DFT results

formula; space group; system; method; remark; result
a-Si₃N₄ with 4.3 NH₂/nm² and 4.3 NH/nm²; -; reaction aniline → NHPh* + H* (by N-H scission, opening one of the surface's Si-N bonds), 1.16 nm² supercell; HSE06-D3(BJ)//r2SCAN+rVV10; "not checked against measurements; its edge-sharing tetrahedra may be unusually reactive; one patch of a glass that a learned potential made; the slab has a lower form"; reaction energy to the adsorbed products, relative to the separated reactants -0.81 eV
CH₂CO* → CH₂* + CO* reaction on silicon-terminated MnP-type RhSi(011) (axes b < a < c); -; -; RPBE//rev-vdW-DF2; not checked against measurements; ΔE_rxn (species adsorbed separately) 0.16 eV
reaction Mo((CH3)3CN)2(N(CH3)2)2* → Mo(CH3C(CH2)(CH3)N)((CH3)3CN)(N(CH3)2)2* + H* on Mo(110) precovered with 3.4 C2H5 per nm²; -; surface cell area 1.75 nm²; harmonic transition-state theory on optB88-vdW//rev-vdW-DF2; "the same calculation in rev-vdW-DF2 missed its lab check on clean surfaces' barriers; the layer rearranges into a higher form than its reference, and a lower one may exist; may be too fast, as any rise to the separated fragments isn't counted"; "log10 of the rate constant of the forward reaction in s⁻¹ at 200 °C 5.2; log10 of the rate constant of the forward reaction in s⁻¹ at 300 °C 6.5; log10 of the rate constant of the forward reaction in s⁻¹ at 400 °C 7.5; base-10 logarithm of the reaction probability per incident gas molecule at 300 °C, if not blocked by the layer 0.0"
γ-ZrH; P42/mmc; r2SCAN structure; r²SCAN; -; "ρλ along the a axis at constant λ 20.6 ×10⁻¹⁶ Ω m²; ρ₀λ product along c (constant mean free path approximation) 8.50 ×10⁻¹⁶ Ω m²; ρ0λ from the directionally averaged conductivity in the constant-mean-free-path approximation 14.0 ×10⁻¹⁶ Ω m²"
YIrGe₂; Immm; r2SCAN-relaxed structure, a < b < c; LAK + Boltzmann transport with a constant mean free path; "the same calculation in r2SCAN missed its lab check; so anisotropic that a polycrystal's value can lie far from the mean"; "effective carrier density derived from the magnitude of the averaged Hall coefficient at 295 K 1.18 ×10²² cm⁻³; ratio of Hall mobility to mean free path (in nm) at 295 K 2.05 cm2/V·s"
vitreous HfSiO₄; -; reaction Si-O + H2 → Si-H + H-O of one molecule with one Si-O bond, site selected for a low-lying product state, Si–O distance 1.6 Å, first shell of 4 O for the attacked Si and 2 Si for the leaving O, Si–O–Si = 130°; r2SCAN on r2SCAN+rVV10 geometries; "not checked against measurements; a learned potential made the glass; the search is unsure in glasses with a metal"; pre-reactive complex energy relative to the separated reactants (free molecule and empty glass) 0.05 eV
hcp Ru(0001) / PtSi(010) (MnP type) junction; -; bottom-to-top order, 16:3 surface-cell match, maximum strain 2.5%, 8° twist between close-packed rows of successive crystals; r²SCAN; "an idealized interface; a lower structure may exist"; "net Bader charge of the lower Ru normalized to interface area -0.8 e/nm²; upper-PtSi net Bader charge per unit area 0.8 e/nm²"
gaseous BF(NH3)⁺; -; doublet, cation of: amminefluoroboron; ωB97X-D3(BJ); -; "net Hirshfeld charge on the B atom 0.41 e; net Hirshfeld charge on the F atom -0.05 e; net charge on the ammine ligand from Hirshfeld population analysis 0.64 e; Hirshfeld spin population on the B atom 0.80; Hirshfeld spin population on the F atom 0.07; Hirshfeld spin population ρs(NH₃) 0.13"
gaseous YH(NHMe)2; -; name: hydridobis(methylamido)yttrium; ωB97M-V//ωB97X-D3(BJ); -; "contribution of nitrogen 2p atomic orbitals to the molecular orbital that loses an electron on vertical ionization 79 %; contribution of hydrogen 1s atomic orbitals to the molecular orbital that loses an electron on vertical ionization 10 %; contribution of yttrium 4d atomic orbitals to the molecular orbital that loses an electron on vertical ionization 6 %; rms radius of the orbital vacated by ionization without geometry relaxation 1.7 Å"
hydroxylated (1̄11) face of monoclinic-phase ZrO₂ bearing 4.5 bridging OH groups per square nanometer; -; "N atom (in C6H4N3; bonded to 2 N, and to Zr of the surface) of reacted benzotriazole (split into C6H4N3 (on Zr) and H (on O)), coverage = 0.75/nm2"; r2SCAN+rVV10; other products may be lower; "min. N-N bond distance 1.32 Å; max. N-N bond distance 1.34 Å; d(N–Zr_surf) 2.41 Å; height along the surface normal, measured from the adsorbate-free slab's topmost heavy atom 0.5 Å"
the gas-phase dissociation Bi(NMe2)2 → Bi(NMe2) + NMe2; -; -; r2SCAN-D4//ωB97X-D3(BJ); "not checked against measurements; a ground state's spin is unsure"; D_0 1.28 eV
C-for-Te substitution in a freestanding 2H-phase WTe₂ monolayer; -; -; rev-vdW-DF2; not checked against measurements; formation energy when neutral (from graphite and solid Te) 2.00 eV
Al₅Mo; R3̄c; Moᵢ center; r2SCAN + transition-state theory with r2SCAN vibrations; "this method missed its lab check on diffusion in compounds; its lowest form is Mo on Al's site plus Al interstitial; a lower path may exist"; base-10 logarithm of the point-defect diffusivity (cm²/s) at 300 °C for migration within the basal plane -10.0
4H-SiC; P63mc; P on Si's site next to a vacancy of C, 4H polytype, charge -1, on the C site with 4 Si at 1.89 Å and the Si site with 4 C at 1.89 to 1.90 Å; r²SCAN; "such values missed their lab check; the frozen core may make Si's shifts 10 to 20% too large"; initial-state shift in Si 2p core-electron binding energy (ΔCEBE) from its perfect-crystal value, for a single atom 4.5 Å from the defect center -0.52 eV
wurtzite AlN doped with 8.33% B on the cation sites; -; biaxially strained (-3%) (0001) film, single Al₄₄B₄N₄₈ SQS, coherent polarization reversal through the layered hexagonal phase; GGA-PBEsol; not checked against measurements; "polarization reversal barrier 569.2 meV per formula unit; energy of the polarization-reversed state with respect to the starting state, for a fixed dopant arrangement 0.0 meV per formula unit"
the gas-phase dissociative electron attachment e⁻ + MoCp2(NH2) → MoCp2 + NH2⁻; -; -; r2SCAN-D4//ωB97X-D3(BJ); not checked against measurements; 0 K thermochemical limit for the reaction 1.77 eV